Simulation summary

DFT-HSE06 predicts that RuNiZnGa in F-43m (remark: without LO-TO splitting) has an ω_max(Γ) of 235 1/cm.

DFT-r2SCAN gives cristobalite-type AlPO₄ in No. 82 (+1.5% uniaxial strain along [100]) (remark: without LO-TO splitting) an ω_max(Γ) of 1130 1/cm.

DFT-r2SCAN predicts that LiSr₂LaSe₄ in No. 10 (remark: without LO-TO splitting) has an ω_max(Γ) of 204 1/cm.

DFT-r2SCAN predicts that YGaF₆ in No. 225 (+2% biaxial strain in the (001) plane) (remark: without LO-TO splitting) has an ω_max(Γ) of 622 1/cm.

SG4 gives PdIn₂SnBi in No. 156 (remark: without LO-TO splitting) an ω_max(Γ) of 166 1/cm.

DFT (LDA) gives ScTaO₄ in No. 119 (remark: without LO-TO splitting) an ω_max(Γ) of 693 1/cm.

SevenNet-l3i5 (machine-learned potential) gives Ti₄WCo₃ in No. 123 (remark: without LO-TO splitting) an ω_max(Γ) of 249 1/cm.

PET-MAD-S 1.6 (machine-learned potential) predicts that ordered Mg₀.₅Zn₀.₅Se in No. 51 (remark: without LO-TO splitting) has an ω_max(Γ) of 326 1/cm.

DFT-PBEsol predicts that W₂IrRh in No. 65 (remark: without LO-TO splitting) has an ω_max(Γ) of 224 1/cm.

DFT-PBEsol gives Ta₂Li in No. 11 (at 20 GPa) (remark: without LO-TO splitting) an ω_max(Γ) of 558 1/cm.

PET-MAD-S 1.6 (machine-learned potential) gives KLiHgS₂ in No. 119 (remark: without LO-TO splitting) an ω_max(Γ) of 306 1/cm.

DFT-PBEsol gives RbNaAuBi in Ama2 (remark: without LO-TO splitting) an ω_max(Γ) of 154 1/cm.